| Compound | Symmetry | Case | Functional | Result | experiment |
|---|---|---|---|---|---|
| Fe2Nb4O13 | P-1 | - | r2SCAN+U+rVV10 | D_calc 5.37 g/cm³ | - |
| W2S5 | Amm2 | - | r2SCAN+rVV10 | D_calc 6.20 g/cm³; energy above the convex hull of competing phases 157 meV per atom; cohesive energy 5.23 eV atom⁻¹; Fermi-level density of states 0.06 per eV per atom | - |
| ScGeNbO6 | P2_1/c | - | DFT (r2SCAN) | D_calc 5.25 g/cm³; energy above the convex hull of competing phases 56 meV per atom; cohesive energy 6.28 eV atom⁻¹ | - |
| GeS2 | P-3m1 | - | DFT (r2SCAN) | D_calc 3.61 g/cm³; energy above the convex hull of competing phases 145 meV per atom; cohesive energy 3.52 eV atom⁻¹ | GeS2 (orthorhombic, Fdd2): density = 2.94 g/cm³ (single crystal); GeS2 (phase not stated): cohesive energy = 3.63 eV per atom (heats of formation) |
| CuCoF3 | R-3c | - | r2SCAN+U | D_calc 5.18 g/cm³; energy above the convex hull of competing phases 177 meV per atom | - |
| LaScC2 | P2_1/m | - | r2SCAN+rVV10 | D_calc 4.39 g/cm³; energy above the convex hull of competing phases 131 meV per atom; cohesive energy 6.30 eV atom⁻¹; Fermi-level density of states 0.28 per eV per atom | - |
| Ca2CuGe2As | P3m1 | - | DFT (r2SCAN) | D_calc 4.67 g/cm³; energy above the convex hull of competing phases 41 meV per atom; cohesive energy 3.83 eV atom⁻¹; Fermi-level density of states 0.10 per eV per atom | - |
| Ni2GeTe5 | P2_1/m | - | r2SCAN+rVV10 | D_calc 7.30 g/cm³; energy above the convex hull of competing phases 41 meV per atom; cohesive energy 3.46 eV atom⁻¹; Fermi-level density of states 0.47 per eV per atom | - |
| La2VTe5 | P1 | - | r2SCAN+rVV10 | D_calc 6.71 g/cm³; energy above the convex hull of competing phases 31 meV per atom; cohesive energy 4.60 eV atom⁻¹; Fermi-level density of states 0.23 per eV per atom | - |
| FeTiSnO6 | P-31c | - | r2SCAN+U+rVV10 | D_calc 5.38 g/cm³; energy above the convex hull of competing phases 247 meV per atom; Fermi-level density of states 0.38 per eV per atom | - |
| Li7CdMn6S7Br7 | P3 | - | r2SCAN+U+rVV10 | D_calc 3.22 g/cm³; energy above the convex hull of competing phases 64 meV per atom | - |
| CO | P2_13 | - | r2SCAN+rVV10 | D_calc 1.16 g/cm³; cohesive energy 5.63 eV atom⁻¹ | density = 1.05 g/cm³ (solid, corrected to 0 K) |
| Al3NbO6 | C2/m | - | DFT (r2SCAN) | D_calc 4.38 g/cm³; energy above the convex hull of competing phases 58 meV per atom; cohesive energy 6.49 eV atom⁻¹ | - |
| MoCoPt2 | C2/m | - | DFT (r2SCAN) | D_calc 15.98 g/cm³; energy above the convex hull of competing phases 34 meV per atom; cohesive energy 5.69 eV atom⁻¹; Fermi-level density of states 0.63 per eV per atom | - |
| GaCrMoTe4 | R3m | - | r2SCAN+rVV10 | D_calc 6.64 g/cm³; energy above the convex hull of competing phases 75 meV per atom; cohesive energy 3.57 eV atom⁻¹; Fermi-level density of states 0.25 per eV per atom | - |
| CaIr3 | P3m1 | - | DFT (r2SCAN) | D_calc 15.05 g/cm³; energy above the convex hull of competing phases 41 meV per atom; cohesive energy 6.23 eV atom⁻¹; Fermi-level density of states 0.78 per eV per atom | - |
| ZnTiN2 | P4/nmm | - | DFT (r2SCAN) | D_calc 4.80 g/cm³; cohesive energy 4.97 eV atom⁻¹ | - |
| Ti2Nb3Fe10Sn5 | Immm | - | DFT (r2SCAN) | D_calc 8.61 g/cm³; energy above the convex hull of competing phases 58 meV per atom; cohesive energy 4.65 eV atom⁻¹; Fermi-level density of states 0.53 per eV per atom | - |
| BiSeO2 | P-1 | - | r2SCAN+rVV10 | D_calc 7.58 g/cm³; energy above the convex hull of competing phases 58 meV per atom; cohesive energy 3.75 eV atom⁻¹ | - |
| Zn2ZrS4 | Pm | - | r2SCAN+rVV10 | D_calc 3.96 g/cm³; energy above the convex hull of competing phases 25 meV per atom; cohesive energy 4.39 eV atom⁻¹ | - |
| CoWO3(SeO4) | Cm | - | r2SCAN+U+rVV10 | D_calc 5.23 g/cm³; energy above the convex hull of competing phases 205 meV per atom | - |
| Mg5SiP2 | R-3m | - | DFT (r2SCAN) | D_calc 2.19 g/cm³; energy above the convex hull of competing phases 54 meV per atom; cohesive energy 3.04 eV atom⁻¹ | - |
| MgGa2GeO6 | C2/c | - | DFT (r2SCAN) | D_calc 5.18 g/cm³; energy above the convex hull of competing phases 6 meV per atom; cohesive energy 5.05 eV atom⁻¹ | - |
| Cs4SiTe4 | P-43m | - | r2SCAN+rVV10 | D_calc 4.29 g/cm³; energy above the convex hull of competing phases 65 meV per atom; cohesive energy 2.98 eV atom⁻¹ | - |
| Ni3TiTe5 | P2_1/m | - | r2SCAN+rVV10 | D_calc 6.82 g/cm³; energy above the convex hull of competing phases 44 meV per atom; cohesive energy 3.96 eV atom⁻¹; Fermi-level density of states 0.55 per eV per atom | - |
| MnFe3Ge4 | Cm | - | DFT (r2SCAN) | D_calc 7.43 g/cm³; cohesive energy 4.10 eV atom⁻¹; Fermi-level density of states 0.493 per eV per atom | - |
| Mg2Co6C | Fm-3m | - | DFT (r2SCAN) | D_calc 6.79 g/cm³; energy above the convex hull of competing phases 160 meV per atom; cohesive energy 4.22 eV atom⁻¹; Fermi-level density of states 0.57 per eV per atom | - |
| Cu3MoO6 | Ia-3 | - | DFT (r2SCAN) | D_calc 5.91 g/cm³; energy above the convex hull of competing phases 99 meV per atom; cohesive energy 4.63 eV atom⁻¹ | - |
| BeBiP | Pbcm | - | r2SCAN+rVV10 | D_calc 5.98 g/cm³; cohesive energy 3.45 eV atom⁻¹; Fermi-level density of states 0.107 per eV per atom | - |
| CuTiS2 | R3m | no spin | r2SCAN+rVV10 | D_calc 4.51 g/cm³; cohesive energy 4.93 eV atom⁻¹; Fermi-level density of states 0.511 per eV per atom | - |
| TlNiInI6 | P-1 | - | r2SCAN+U | D_calc 4.74 g/cm³; energy above the convex hull of competing phases 16 meV per atom | - |
| LaScHfO5 | P2_12_12_1 | - | DFT (r2SCAN) | D_calc 7.04 g/cm³; energy above the convex hull of competing phases 36 meV per atom; cohesive energy 7.38 eV atom⁻¹ | - |